Computed values

r²SCAN on r²SCAN+rVV10 geometries run on hydroxylated monoclinic HfO₂ (001) facet with 7.6 μ-OH groups per nm², adsorbed product of the step O-Hf(C5H5)(NMe2)2* + H2O → O-Hf(C5H5)(NMe2)(OH)* + HNMe2 (earlier: HfCp(NMe2)3 binds at O-H and loses NMe2 as HNMe2), coverage 0.95 per nm² (remark: the product may have lower forms) finished: adsorption-induced vacuum level shift ΔE_vac (relative to the surface without adsorbate) = -0.66 eV
r²SCAN on r²SCAN+rVV10 geometries run on Si0.5Ge0.5(100), with OH on each dimer's Si and H on its Ge, on alternate sides of the row, reacted Sn(NMe2)4 (turned into C8H26N4Sn (with H2 from the slab, on Ge)), coverage 0.82 per nm² (remark: one random arrangement of the alloy; other products may be lower) finished: adsorption-induced vacuum level shift ΔE_vac (relative to the surface without adsorbate) = -0.83 eV
r²SCAN on r²SCAN+rVV10 geometries run on bare anatase TiO2(101), intact adsorbed AlMe2(OiPr), coverage 0.86 per nm² finished: adsorption-induced vacuum level shift ΔE_vac (relative to the surface without adsorbate) = -0.35 eV
r²SCAN on r²SCAN+rVV10 geometries run on Ge(100)-(2×1), with one OH and one H on each dimer, and every OH on the same side of the row, reacted InMe3 (split into C2H6In (on O) and CH3 (on Ge)), coverage 0.78 per nm² (remark: other products may be lower) finished: adsorption-induced vacuum level shift ΔE_vac (relative to the surface without adsorbate) = -0.58 eV
r²SCAN on r²SCAN+rVV10 geometries run on α-cristobalite SiO₂ (101) with silanol number α_OH = 4.9 nm⁻² (single silanols), adsorbed product of the step O-Co(C5H5)* + HCOOH → O-Co(O2CH)* + CpH (earlier: CoCp2 binds at O-H and loses Cp as CpH), coverage 0.61 per nm² (remark: the product may have lower forms) finished: adsorption-induced vacuum level shift ΔE_vac (relative to the surface without adsorbate) = -0.13 eV
r²SCAN on r²SCAN+rVV10 geometries run on β-Si₃N₄ (0001) facet functionalized with NH₂ at 6.0/nm² and NH at 6.0/nm², adsorbed product of the step N-H* + NiCp2 → N-Ni(C5H5)* + CpH, coverage 0.67 per nm² (remark: the product may have lower forms) finished: adsorption-induced vacuum level shift ΔE_vac (relative to the surface without adsorbate) = 0.87 eV
r²SCAN on r²SCAN+rVV10 geometries run on bare monoclinic ZrO2(-111), intact adsorbed SiHMe3, coverage 0.75 per nm² (remark: at best metastable, as a reacted form is lower) finished: adsorption-induced vacuum level shift ΔE_vac (relative to the surface without adsorbate) = -0.58 eV
r²SCAN on r²SCAN+rVV10 geometries run on clean (110)-oriented GaAs surface, adsorbed product of the step Ti(NMe2)4 → Ti(NMe2)3* + NMe2*, coverage 0.74 per nm² (remark: the product may have lower forms) finished: adsorption-induced vacuum level shift ΔE_vac (relative to the surface without adsorbate) = -1.34 eV
r²SCAN on r²SCAN+rVV10 geometries run on hydroxylated wurtzite ZnO(0001) surface with 5.6 OH per nm² in bridge sites, intact adsorbed BF3, coverage 0.92 per nm² (remark: the slab has an unscreened polarization field; a bond of the surface opens) finished: adsorption-induced vacuum level shift ΔE_vac (relative to the surface without adsorbate) = 1.72 eV